Simulation summary

r2SCAN+rVV10 run on glaserite K3Na(SO4)2 (0001) surface finished: specific surface energy = 0.49 J/m^2
Meep, on r2SCAN run on MnFe2Co (space group F-43m, No. 216) finished: contrast of the reticle's dense line/space pattern = 93.9 %, mask-induced best-focus difference between two pitches = 15.2 nm